Compound	Space group	Theory	Bulk modulus [GPa]
HfZr3N4	P4/mmm	PET-MAD-S 1.6 (machine-learned potential)	212
KTiPBr2	P-6m2, No. 187	PET-MAD-S 1.6 (machine-learned potential)	41